{"compound": "As2Se2S", "space_group": "#2", "method": "r²SCAN+rVV10", "effective mass of electrons [m0]": 0.54}
{"compound": "Rb3Sc3USe8", "space_group": "#166", "method": "r²SCAN+rVV10", "effective mass of electrons [m0]": 2.70}
{"compound": "Al2RhBr8", "space_group": "C2/m", "method": "r²SCAN+rVV10", "effective mass of electrons [m0]": 8.80}
{"compound": "KBaAsS3", "space_group": "#14", "method": "r²SCAN+rVV10", "effective mass of electrons [m0]": 1.90}
{"compound": "RbMg2Zn2P3", "space_group": "#166", "method": "r²SCAN", "effective mass of electrons [m0]": 0.13}
{"compound": "GaSnSbO6", "space_group": "#163", "method": "r²SCAN", "effective mass of electrons [m0]": 0.22}
{"compound": "Cr2MoSiO6", "space_group": "#1", "method": "r²SCAN+U", "effective mass of electrons [m0]": 3.70}
{"compound": "C11H13N5O6", "space_group": "#2", "method": "r²SCAN+rVV10", "effective mass of electrons [m0]": 7.70}
{"compound": "LiYOTe", "space_group": "#129", "method": "r²SCAN", "effective mass of electrons [m0]": 1.00}
{"compound": "CoInTiSe3", "space_group": "P21/m", "method": "r²SCAN", "effective mass of electrons [m0]": 1.90}
{"compound": "Na2YMnO4", "space_group": "C2/c", "method": "r²SCAN+U", "effective mass of electrons [m0]": 7.90}
{"compound": "Sr2SbH", "space_group": "#129", "method": "r²SCAN+rVV10", "effective mass of electrons [m0]": 0.54}
{"compound": "Cu2Al2TeSe3", "space_group": "C2", "method": "r²SCAN", "effective mass of electrons [m0]": 0.18}
{"compound": "spinel MgGa2O4", "method": "r²SCAN", "effective mass of electrons [m0]": 0.31}
{"compound": "RbKGeSe2S", "space_group": "#12", "method": "r²SCAN+rVV10", "effective mass of electrons [m0]": 0.87}
{"compound": "RbCu2ICl2", "space_group": "#11", "method": "r²SCAN+rVV10", "effective mass of electrons [m0]": 0.42}
{"compound": "LaZn3As3", "space_group": "#148", "method": "r²SCAN", "effective mass of electrons [m0]": 0.55}
{"compound": "C12H16O5", "space_group": "#2", "method": "r²SCAN+rVV10", "effective mass of electrons [m0]": 3.30}
{"compound": "CrGe2Br6", "space_group": "C2/m", "method": "r²SCAN+U+rVV10", "effective mass of electrons [m0]": 1.90}
{"compound": "GePS", "space_group": "#52", "method": "r²SCAN+rVV10", "effective mass of electrons [m0]": 0.94}
{"compound": "Rb2CePuS4", "space_group": "#10", "method": "r²SCAN+rVV10", "effective mass of electrons [m0]": 11.00}
{"compound": "CaWN3", "space_group": "#12", "method": "r²SCAN", "effective mass of electrons [m0]": 1.20}
{"compound": "C22H28N4O6", "space_group": "#2", "method": "r²SCAN+rVV10", "effective mass of electrons [m0]": 3.10}
{"compound": "ordered GeTe0.875Se0.125", "space_group": "#160", "method": "r²SCAN+rVV10", "effective mass of electrons [m0]": 0.21}
{"compound": "CaAl2O4", "space_group": "P21/m", "method": "r²SCAN", "effective mass of electrons [m0]": 1.40}
{"compound": "RbCuZrS3", "space_group": "#63", "method": "r²SCAN", "effective mass of electrons [m0]": 0.92}
{"compound": "LiLaBe2H8", "space_group": "P-3", "method": "r²SCAN", "effective mass of electrons [m0]": 1.60}
{"compound": "TlNi2SbO6", "space_group": "R3", "method": "r²SCAN+U", "effective mass of electrons [m0]": 0.28}
{"compound": "AgZnIrF6", "space_group": "#163", "method": "r²SCAN", "effective mass of electrons [m0]": 0.53}
{"compound": "Rb2LiUS4", "space_group": "#10", "method": "r²SCAN+rVV10", "effective mass of electrons [m0]": 27.00}
{"compound": "Cs3Na3CdBr8", "space_group": "#166", "method": "r²SCAN+rVV10", "effective mass of electrons [m0]": 0.48}
{"compound": "RbKHgBr4", "space_group": "#11", "method": "r²SCAN+rVV10", "effective mass of electrons [m0]": 0.55}